Calculated properties

crystal & space group & system & method & remark & result \\
\hline
K$_{2}$TaNbO$_{6}$ & R3m & under biaxial strain of +4.5% in the (0001) plane, other dimensions fixed & PW91 & - & harmonic mean of the directional hole effective masses 1.757 mₑ; strain energy per atom 43.35 meV atom⁻¹; avg. in-plane stress (+ = tension) 10.03 GPa \\
Ga$_{3}$AlSb$_{4}$ & P3m1 & - & r2SCAN & - & harmonic mean of the directional hole effective masses 0.096 mₑ \\
In$_{2}$TeS & Fmmm & - & PBEsol & - & cell volume per atom 27.8 Å^3/atom \\
Ti$_{4}$CN$_{3}$ & Cmmm & under biaxial strain of +1.6% in the (010) plane & GFN1-xTB (tight binding) & - & strain energy per atom 6.489 meV atom⁻¹; avg. in-plane stress (+ = tension) 5.877 GPa \\
LuAP & R3c & - & PBE+D3(BJ) & - & cell volume per atom 10.2 Å^3/atom \\
Nb$_{2}$CrSi$_{6}$ & C222 & - & r2SCAN & - & cell volume per atom 13.7 Å^3/atom \\
CdZnO2 & R3m & -1.5% biaxial strain in the (10-10) plane & PBE & - & lowest ω$_{opt}$(Γ) (< 0 if imaginary) 57.97 cm^-1 \\
Mg3ZnS4 & Pm-3m & -2.25% biaxial strain in the (001) plane & PBE & doubtful & lowest ω$_{opt}$(Γ) (< 0 if imaginary) -54.66 cm^-1 \\
VTaSi$_{2}$ & Pmmm & - & LDA & - & cell volume per atom 13.9 Å^3/atom \\
Mg$_{2}$AuCu$_{3}$ & R$\bar{3}$m & under biaxial strain of +1.5% in the (0001) plane & EAM (force field) & - & cell volume per atom 16.4 Å^3/atom \\
Ta$_{2}$CN & P4/mmm & - & PET-OMAD-S (machine-learned potential) & without LO-TO splitting & top zone-centre optical mode 604 cm^-1 \\
ZrTiSn$_{2}$ & Pmn2$_{1}$ & under biaxial strain of -2.25% in the (010) plane & r2SCAN+SOC & doubtful & electronic density of states near the Fermi level (within about 0.2 eV) 0.362 states/eV per atom \\